Calculated properties

With r2SCAN, we obtain for Gd3PtP3 (space group No. 194) (remark: the magnetic order is undecided) a largest local moment of 7.03 μB, a magnetisation μ0M of 1.61 T, an unsigned degree of spin polarisation at EF of 31 % and a min(E_non-FM) − EFM of 0.0 meV per magnetic atom.

With r2SCAN+rVV10, we obtain for K6ScHf2Te6Cl3 (space group P-31m) (remark: the magnetic order is undecided) a magnetic moment of 0.0 μB/atom.

With r2SCAN, we obtain for MnFeNi6 (space group No. 225) an E_f of -0.2 eV per atom.

Calculations on U8TiMo2Ru (space group No. 47) with LDA yield an E_f of -0.1 eV per atom.

Calculations on Th3P4 (space group No. 220) (carriers: electrons) with full matrix elements in PBEsol, on HSE06's bands yield a μn computed using full matrix elements of 560 cm²/Vs.

Calculations on MgRhIn (space group No. 43) with r2SCAN yield a magnetic moment of 0.0 μB/atom.

With full matrix elements in PBEsol, on HSE06's bands, we obtain for cubic Zr3N4 (carriers: electrons) a μn computed using full matrix elements of 500 cm²/Vs.

With r2SCAN, we obtain for Rh2PdSi (space group Pnma) (spin-orbit: if heavy) a ρ(300 K) for 8 nm × 8 nm wire (r2SCAN, SOC-corrected where applicable) of 43.4 uOhm cm.

Calculations on CuScS2 (space group Pnma) with r2SCANh yield an E_f of -1.5 eV per atom.

With strained cells' stresses (r2SCAN+rVV10), we obtain for BiInGe2Te6 (space group No. 146) (temperature: 900, bands: hse06, carriers: electrons, doping: 19) a P-wave modulus (AMSET input) of 44 GPa.

Calculations on the (110) surface of LiTi3N4 (space group Pm-3m) with r2SCAN yield a work function Φ of 3.8 eV.

Calculations on KAsS2 (space group No. 9) with r2SCAN, static, by perturbation theory yield a static powder d_eff of 6.31 pm/V and a largest static nonlinear optical coefficient d for parallel polarisations of 15.43 pm/V.

With PBEsol, we obtain for the (111) face of C15 ZrV2 (space group No. 227) a surface energy of 2.3 J/m².

Calculations on K2W2O7 (space group No. 14) with G0W0 with the Bethe-Salpeter equation (from r2SCAN) yield a lowest zero-momentum exciton energy EX (G0W0/BSE) of 4.11 eV and a theoretical Eb of the optical-gap exciton of 1.02 eV.

With r2SCAN, we obtain for ScZrNi (space group No. 69) an E_f of -0.3 eV per atom.

With Boltzmann equation in PET-MAD, on a structure that the potential relaxed and DFT didn't, we obtain for CsKW3Mo3Se6 (space group No. 174) (temperature: 300) an average phonon thermal conductivity at room temperature from Boltzmann transport with an ML potential of 1.90 W/m-K, a mean lattice contribution to the thermal conductivity at room temperature with all elements monoisotopic (Boltzmann equation, machine-learnt potential) of 1.94 W/m-K, an average phonon linewidth-to-frequency ratio at room temperature from the Boltzmann transport equation with a machine-learned interatomic potential of 2.40 %, a relative weight of the Wigner coherence term in κ_lat at room temperature (BTE with an ML interatomic potential) of 5.19 %, a proportion of heat-carrying phonon scattering due to 4-phonon interactions at room temperature (Peierls-Boltzmann equation, machine-learning force field) of 12.5 % and a phonon MFP at 50% of cumulative κL at room temperature from the Boltzmann transport equation with an MLIP of 17.7 nm.

Calculations on the (110) face of Co4Zn9 (space group No. 217) with r2SCAN yield a work function Φ of 4.5 eV.

Calculations on orthorhombic perovskite LaYO3 with first-order quasi-harmonic phonons in HSE06 (with r2SCAN's k-mesh correction) yield a HSE06 volume at room temperature including vibrational effects of 15.32 Å³/atom and a fraction of the positive contribution to thermal expansion canceled by modes with negative Grüneisen parameters at room temperature (HSE06) of 0.00 %.

With r2SCAN, we obtain for the (101) face of TiTaO3N (space group No. 4) a VBM depth below vacuum of 6.2 eV.

With r2SCAN+rVV10, we obtain for TlBiSe2 (space group No. 123) a mass per unit volume of 8.55 g/cm3, a formation energy with respect to competing phases of 165 meV atom⁻¹, a cohesive energy of 2.92 eV per atom and a DOS at EF of 0.22 per eV per atom.

With r2SCAN+rVV10, from the optical spectrum, we obtain for NdHf3S6 (space group No. 63) a conduction-electron plasma energy of 4.06 eV.

With r2SCAN, we obtain for Cu2ZnSiTeS3 (space group No. 8) an average volume per atom of 20 Å³/atom.

With a learned potential, harmonic, on a structure that the potential relaxed and DFT didn't, we obtain for Ta7B4C4 (space group Immm) a lowest zone-center optical phonon frequency (MLIP, imaginary shown as negative) of 70 cm-1, a highest zone-centre mode wavenumber from an ML force field neglecting LO/TO splitting of 746 cm-1, a minimum phonon frequency over cell-doubling q-points with a machine-learned interatomic potential (negative values denote imaginary frequencies) of 37 cm-1, an imaginary soft-mode frequency from an ML potential (most negative value, 0 if none) of 0 cm-1, a phonon ω_max (MLIP) of 748 cm-1 and a ⟨ωph⟩ (ML potential) of 403 cm-1.

With r2SCAN+rVV10, we obtain for Bi2Nb3Te5 (space group No. 217) (anion: Te) a hydrolysis energy (forming H2Te) of -0.04 eV per H₂O.

Calculations on the (001) face of LiAlS2 (space group No. 115) with r2SCAN (remark: may be polar) yield a surface energy of 1.5 J/m².

With r2SCAN+U, we obtain for CuO (space group No. 142) a magnetic moment of 0.0 μB/atom.

With r2SCAN, we obtain for the (010) face of Na2ZnSn4Ge (space group No. 9) a work function Φ of 3.7 eV.

Calculations on Bi7Ga2O11 (space group No. 39) (wavelength: 555, thickness: 200) with r2SCAN, for the best-conducting or the mean polarisation yield a lowest plasmon resonance energy (max-conductivity or avg. polarization) of 1.04 eV.

Calculations on Lu2MgTiO6 (space group No. 14) with HSE06 yield a theoretical direct band gap of 5.16 eV.

Calculations on the (114) face of TaMo3 (space group No. 71) with r2SCAN yield a work function Φ of 4.2 eV.

With r2SCAN's bands fitted to HSE06's (with spin-orbit coupling), we obtain for PbHfSe3 (space group No. 62) (temperature: 600, bands: hse06, carriers: electrons, doping: 19) a HSE06 band gap of the underlying bands, including spin–orbit coupling of 1.46 eV.

Calculations on Tl2Ba2Pb2Mg3Ge4S16 (space group No. 122) with HSE06 yield an E_f of -1.0 eV per atom.